Calculated properties

Measurements on unstrained Ti2CS (211 MAX phase, P63/mmc) find a resistivity of 52 μΩ cm (300 K). When Ti2CS (R3m) (on the lattice of Hf2CS) is calculated with PBEsol (remark: doubtful), the bulk resistivity at room temperature is 57.4 μΩ·cm.